Q: What does r²SCAN+rVV10 give for O₂ adsorbed on bare Ge(111), with adatoms and rest atoms (2×2) (adsorbed as the whole molecule, 0.60 per square nanometre) (remark: at best metastable, as a reacted form is lower in r2SCAN+rVV10; a bond of the surface opens)?
A: The d_min(O_ads-Ge_surf) is 1.90 angstrom and the largest O-O bond length change upon adsorption is 0.253 angstrom.